At the PBEsol level, YScInN3 [Imm2] (-2.4% biaxial strain in the (001) plane) shows an energy relative to the unstrained cell of 19.07 meV/atom and a mean in-plane stress, positive in tension of -9.934 GPa. According to PBE, barium indium niobate [P4/mmm] ((001) biaxial strain, ε$_{∥}$ = +1%, ε$_{⊥}$ = 0) has an energy relative to the unstrained cell of 2.660 meV/atom and a mean in-plane stress, positive in tension of 3.257 GPa. According to PET-MAD-S 1.6 (machine-learned potential), HfNbC$_{2}$ [P4/mmm] (+0.8% (100) biaxial strain) has an energy relative to the unstrained cell of 2.555 meV/atom and a mean in-plane stress, positive in tension of 4.277 GPa. At the MACE-MPA-0 (machine-learned potential) level, V$_{2}$HfSi [Fm$\bar{3}$m] (+3% strain along the [001] axis, no transverse cell relaxation) shows an energy relative to the unstrained cell of 6.484 meV/atom and a uniaxial stress, positive in tension of 4.360 GPa. According to PBEsol, GeSi$_{3}$O$_{8}$ [P321] ((0001) biaxial strain, ε$_{∥}$ = +2%, ε$_{⊥}$ = 0) has an energy relative to the unstrained cell of 2.221 meV/atom and a mean in-plane stress, positive in tension of 1.274 GPa. According to GFN1-xTB (tight binding), ZrGeSi$_{4}$N$_{8}$ [Pm] (+3% strain along the [001] axis, no transverse cell relaxation) has an energy relative to the unstrained cell of 5.420 meV/atom and a uniaxial stress, positive in tension of 4.845 GPa. According to MACE-MPA-0 (machine-learned potential), orthorhombic tridymite (silicon(IV) oxide) [C222$_{1}$] (-2% (001) biaxial strain) has an energy relative to the unstrained cell of 2.463 meV/atom and a mean in-plane stress, positive in tension of -1.329 GPa. According to MACE-MPA-0 (machine-learned potential), CoCuSi$_{2}$ [Pmc2$_{1}$] (+1% (001) biaxial strain) has an energy relative to the unstrained cell of 1.393 meV/atom and a mean in-plane stress, positive in tension of 1.760 GPa. According to PET-OMat-S+D3(BJ) (machine-learned potential), Mg$_{2}$Zn$_{2}$S$_{3}$Se [Amm2] (-2% (100) biaxial strain) has an energy relative to the unstrained cell of 6.089 meV/atom and a mean in-plane stress, positive in tension of -2.247 GPa. At the PBEsol level, zinc-blende beryllium selenide [F$\bar{4}$3m] (-1.2% strain applied along the [111] axis) shows an energy relative to the unstrained cell of 1.355 meV/atom and a uniaxial stress, positive in tension of -1.919 GPa. At the r2SCAN level, InAl3O6 [Cm] (+2.4% biaxial strain in the (010) plane) shows an energy relative to the unstrained cell of 13.44 meV/atom and a mean in-plane stress, positive in tension of 8.598 GPa. According to LDA, NaTaSO2 [P4/mmm] (+1% biaxial strain in the (110) plane) has an energy relative to the unstrained cell of 2.299 meV/atom and a mean in-plane stress, positive in tension of 2.619 GPa. At the PET-OMAD-S (machine-learned potential) level, Sc2AgTiN4 [P-6m2] (-1.5% biaxial strain in the (0001) plane) shows an energy relative to the unstrained cell of 5.602 meV/atom and a mean in-plane stress, positive in tension of -5.000 GPa. According to PBE, alpha-germanium(II) telluride [R3m] (-0.8% (0001) biaxial strain) has an energy relative to the unstrained cell of 1.154 meV/atom and a mean in-plane stress, positive in tension of -0.733 GPa. According to GFN1-xTB (tight binding), WMoSe$_{4}$ [P$\bar{3}$m1] ((0001) biaxial strain, ε$_{∥}$ = +3%, ε$_{⊥}$ = 0) (remark: doubtful: it relaxed to a cell whose proportions differ from the given one's by over 8%) has an energy relative to the unstrained cell of 18.57 meV/atom and a mean in-plane stress, positive in tension of 4.849 GPa. According to PBEsol+D3, a two-dimensional structure of cadmium diiodide (-3% in-plane biaxial strain) has an energy relative to the unstrained cell of 13.40 meV/atom and a mean in-plane stress, positive in tension of -1.524 N/m.